rev-vdW-DF2 run on Ag2Ca2ClITe2 (C2/m) (remark: doubtful: the cell and its end members may not have kept one structure) finished: energy relative to the composition-weighted average of CaAgTeI and CaAgTeCl in their R-3m forms = 9.172 meV atom⁻¹
LDA run on Ag4Ca4ClI3Te4 (Cm) (remark: doubtful: it includes the strain energy of another functional's geometry) finished: energy relative to the composition-weighted average of CaAgTeI and CaAgTeCl in their R-3m forms = 14.97 meV atom⁻¹